Computed values

We ran G0W0 from r2SCAN on gallium(III) sulfide in R3̄c and found that its minimum direct G0W0 band gap (r2SCAN starting point) is 1.82 eV and its lowest direct bandgap relative to the fundamental bandgap (one-shot GW from r2SCAN) is 0.21 eV. In the lab, Ga2S3 (α, monoclinic, Cc) shows an optical gap of 3.44 eV. When BiInTe in Pnma (start: r²SCAN) is calculated with G0W0 from r2SCAN, the minimum direct G0W0 band gap (r2SCAN starting point) is 1.05 eV and the lowest direct bandgap relative to the fundamental bandgap (one-shot GW from r2SCAN) is 0.00 eV. We ran G0W0 from r2SCAN on Cd₄Se₃S in Pmn2₁ and found that its minimum direct G0W0 band gap (r2SCAN starting point) is 1.90 eV and its lowest direct bandgap relative to the fundamental bandgap (one-shot GW from r2SCAN) is 0.00 eV. When CaS in F-43m is calculated with G0W0 from r2SCAN, the minimum direct G0W0 band gap (r2SCAN starting point) is 5.56 eV and the lowest direct bandgap relative to the fundamental bandgap (one-shot GW from r2SCAN) is 0.08 eV. Experiment gives CaS (NaCl type, Fm-3m) a smallest direct gap of 5.34 eV (single crystal, 2 K, direct gap at X point). We ran G0W0 from r2SCAN on Tl₃S₂ in Pm and found that its minimum direct G0W0 band gap (r2SCAN starting point) is 1.05 eV and its lowest direct bandgap relative to the fundamental bandgap (one-shot GW from r2SCAN) is 0.40 eV. We ran G0W0 from r2SCAN on cadmium pyroantimonate in C2/m and found that its minimum direct G0W0 band gap (r2SCAN starting point) is 3.88 eV and its lowest direct bandgap relative to the fundamental bandgap (one-shot GW from r2SCAN) is 0.58 eV. When marcasite-type osmium diphosphide is calculated with G0W0 from r2SCAN, the minimum direct G0W0 band gap (r2SCAN starting point) is 1.54 eV and the lowest direct bandgap relative to the fundamental bandgap (one-shot GW from r2SCAN) is 0.34 eV. When Ag₂CdSiTe₄ in I4̄2m is calculated with G0W0 from r2SCAN, the minimum direct G0W0 band gap (r2SCAN starting point) is 1.19 eV and the lowest direct bandgap relative to the fundamental bandgap (one-shot GW from r2SCAN) is 0.00 eV. We ran G0W0 from r2SCAN on Ga₂SnTe in I4̄2d and found that its minimum direct G0W0 band gap (r2SCAN starting point) is 0.65 eV and its lowest direct bandgap relative to the fundamental bandgap (one-shot GW from r2SCAN) is 0.00 eV. We ran G0W0 from r2SCAN on Ag₂In₂SeS₃ in C2 and found that its minimum direct G0W0 band gap (r2SCAN starting point) is 1.34 eV and its lowest direct bandgap relative to the fundamental bandgap (one-shot GW from r2SCAN) is 0.00 eV.